Crystal  Space group  Method  Remark  Result
Ga0.6875In0.3125Sb/Ga0.5Al0.5Sb heterostructure, (001) orientation, at the in-plane lattice constant of In0.25Al0.75Sb  -  HSE06+SOC  -  conduction-band edge of Ga0.5Al0.5Sb above that of Ga0.6875In0.3125Sb 0.550 eV; valence-band edge of Ga0.6875In0.3125Sb above that of Ga0.5Al0.5Sb 0.178 eV; computed energy gap of Ga0.6875In0.3125Sb 0.255 eV; computed energy gap of Ga0.5Al0.5Sb 0.983 eV
hexagonal NbN(10-11) deposited on HfGe2(010)  -  r²SCAN+rVV10  -  ideal work of separation 3.75 J m⁻²; shortest nearest-neighbor distance across the interface 2.32 Å; ΔΦ (NbN relative to HfGe2) -0.279 eV
cubic SrZrO3(110) on ZnGa2O4(110), lattice match 2  -  r²SCAN+rVV10 with HSE06 band edges  -  valence-band edge of SrZrO3 above that of ZnGa2O4 0.271 eV; conduction-band edge of SrZrO3 above that of ZnGa2O4 0.701 eV
Cu on CdSe(000-1)  -  r2SCAN meta-GGA  -  areal energy density of the interface 0.966 J m⁻²
Bi2Te2Se(0001) on Cu2HgSiS4(010)  -  r²SCAN+rVV10 with HSE06 band edges  -  valence-band edge of Bi2Te2Se above that of Cu2HgSiS4 0.501 eV; conduction-band edge of Bi2Te2Se above that of Cu2HgSiS4 -0.843 eV
trigonal Sc2HfN3  P-3m1, #164  r2SCAN meta-GGA  -  net magnetization 0.0 Bohr magnetons per atom
AuSn4(010) deposited on Ba2ZrO4(001)  -  r²SCAN+rVV10 with HSE06 band edges  this method failed a lab check: a barrier's change between two metals on one substrate  electron barrier height 1.75 eV; hole barrier height 2.86 eV
PbHfO3/BaZrO3 heterostructure, (001) orientation, at the in-plane lattice constant of PbHfO3  -  a dielectric-dependent hybrid+SOC  -  valence-band edge of PbHfO3 above that of BaZrO3 1.06 eV; computed energy gap of PbHfO3 3.48 eV; computed energy gap of BaZrO3 5.28 eV
Pt2Si(112) deposited on SiGe(110)  -  r²SCAN+rVV10  -  shortest nearest-neighbor distance across the interface 2.33 Å; interface dipole (ID) 0.672 eV
monolayer MoSi2N4 supported on Cu(111)  -  r²SCAN+rVV10 with HSE06 band edges  this method failed a lab check: a barrier's change between two contacts, against spectra  electron barrier height 0.616 eV; hole barrier height 1.76 eV
4H SiC(11-20) on HfO2(010) [Pbca]  -  r²SCAN+rVV10 with HSE06 band edges  -  valence-band edge of SiC above that of HfO2 2.94 eV; conduction-band edge of SiC above that of HfO2 0.0750 eV
I4/mmm In(101) on P63/mmc CuScO2(10-10)  -  r²SCAN+rVV10  this method failed a lab check: work of separation  ideal work of separation 0.636 J m⁻²
InSe(0001) [P-6m2] on CdCl2(0001)  -  r²SCAN+rVV10 with HSE06 band edges  -  valence-band edge of InSe above that of CdCl2 3.25 eV; conduction-band edge of InSe above that of CdCl2 -0.513 eV
Sr2Nb2O7(010) deposited on BeS(110)  -  r²SCAN+rVV10  -  ideal work of separation 0.428 J m⁻²; shortest nearest-neighbor distance across the interface 1.61 Å; interface dipole (ID) -0.787 eV
MgO(100) on hexagonal MoTe2(0001), lattice match 2  -  r²SCAN+rVV10 with HSE06 band edges  -  valence-band edge of MgO above that of MoTe2 -1.47 eV; conduction-band edge of MgO above that of MoTe2 4.02 eV
Ti3InN(111) deposited on Cu(111), lattice match 3  -  r²SCAN+rVV10  -  ideal work of separation 3.53 J m⁻²; shortest nearest-neighbor distance across the interface 2.48 Å; ΔΦ (Ti3InN relative to Cu) -0.351 eV
δ-NbN(100) deposited on AgScO2(01-12)  -  r²SCAN+rVV10  this method failed a lab check: work of separation  ideal work of separation 2.28 J m⁻²
WSe2(0001) deposited on PrSF(001)  -  r²SCAN+rVV10  -  ideal work of separation 0.299 J m⁻²; shortest nearest-neighbor distance across the interface 3.59 Å; interface dipole (ID) -0.0423 eV
Na4OI2(001) deposited on YCuS2(100)  -  r²SCAN+rVV10  -  ideal work of separation 0.214 J m⁻²; shortest nearest-neighbor distance across the interface 3.02 Å; interface dipole (ID) -0.560 eV
monolayer WSe2 supported on Nb(100)  -  r²SCAN+rVV10 with HSE06 band edges  this method failed a lab check: a barrier's change between two contacts, against spectra  electron barrier height 0.589 eV; hole barrier height 1.16 eV
film of HfV on HfO2  -  r2SCAN meta-GGA  a learned potential made the glass  workfunction of the detached gate metal 3.63 eV; unrelaxed work of separation 3.83 J m⁻²
Pnma Sr3SiO(010) on Pnma SrCaSn(100)  -  r²SCAN+rVV10  -  ideal work of separation 1.14 J m⁻²; shortest nearest-neighbor distance across the interface 2.16 Å; interface dipole (ID) 0.138 eV
In0.8125Ga0.1875As/In0.5625Al0.4375As on In0.625Al0.375As(001)  -  HSE06+SOC  -  conduction-band edge of In0.5625Al0.4375As above that of In0.8125Ga0.1875As 0.551 eV; valence-band edge of In0.8125Ga0.1875As above that of In0.5625Al0.4375As 0.280 eV; computed energy gap of In0.8125Ga0.1875As 0.412 eV; computed energy gap of In0.5625Al0.4375As 1.24 eV
R-3m RbHoS2(10-14) on P4mm BaTiO3(210)  -  r²SCAN+rVV10 with HSE06 band edges  4f levels left out  valence-band edge of RbHoS2 above that of BaTiO3 0.927 eV; conduction-band edge of RbHoS2 above that of BaTiO3 0.798 eV
WSTe on Mo0.5W0.5S2  -  r²SCAN+rVV10 with HSE06 band edges  -  conduction-band edge of WSTe above that of Mo0.5W0.5S2 0.988 eV
TiW(100) [bcc (100)] deposited on 6H SiC(10-10)  -  r²SCAN+rVV10  -  shortest nearest-neighbor distance across the interface 2.03 Å; interface dipole (ID) -0.728 eV
LiPd(0001) deposited on Ba2ZrS4(001)  -  r²SCAN+rVV10 with HSE06 band edges  this method failed a lab check: a barrier's change between two metals on one substrate  electron barrier height -0.0963 eV; hole barrier height 1.46 eV
Sn(100) on In2O3(0001) (corundum structure)  -  r²SCAN+rVV10 with HSE06 band edges  -  electron barrier height -1.01 eV
Pmmn Ag3Sn(100) on Cc Cu2SiSe3(010)  -  r²SCAN+rVV10  -  shortest nearest-neighbor distance across the interface 2.46 Å; interface dipole (ID) -0.366 eV
Al(100) deposited on AgScSe2(10-12)  -  r²SCAN+rVV10  this method failed a lab check: work of separation  ideal work of separation 0.950 J m⁻²
BaSnO3(100) deposited on NaYS2(10-14)  -  r²SCAN+rVV10  -  ideal work of separation 1.93 J m⁻²; shortest nearest-neighbor distance across the interface 2.47 Å; interface dipole (ID) -0.569 eV
film of Pb on CdSe(0001)  -  r²SCAN with HSE06 band edges  this method failed a lab check: a barrier's change between two contacts on one III–V crystal; this method failed a lab check: a barrier's change between two nitrides or other such compounds on Si or Ge  electron barrier height -0.248 eV; hole barrier height 1.66 eV